Calculated properties

Task: estimate the DFT (r2SCAN) result for AlRhRuZr (P6_3mc).
Answer: total magnetic moment per atom 0.00 μB per atom